PET-MAD-S 1.6 (machine-learned potential) gives SrCaS2 [P4/mmm] a formation energy referenced to the Fm-3m phases of SrS and CaS of 29.82 meV atom⁻¹.